Compound; Symmetry; System; Method; Remark; Result
1T-TiS2; -; molybdenum substituting for titanium (MoTi), 1 out of 9; r²SCAN+rVV10; -; "net spin magnetic moment per cell 2.022 Bohr magnetons; largest single-site spin moment (m_max) 1.226 Bohr magnetons"
(11-20)-oriented SrRhF6 surface; R-3m, rhombohedral; slab thickness = 10.8 Å; HISS; doubtful: this k-mesh is coarse for a metal; conduction band minimum below the vacuum level 7.79 eV
Mg8CuAuO10; P4/m, tetragonal; -; v2-sregTM; -; N(E) within ~0.4 eV of EF 0.296 states/eV per atom
(100)-oriented CoGe2 surface; C2/m, monoclinic; slab thickness = 3.6 Å; DFT (LDA); -; work function 4.13 eV